First-principles data

ZrAuAsO₅ in C2/c
functional: HSE06 hybrid DFT
mean electron mass: 0.61 m_e

W2Mo2GeSi7 in P4mm
functional: optB86b-vdW
energy of formation: -0.3 eV/atom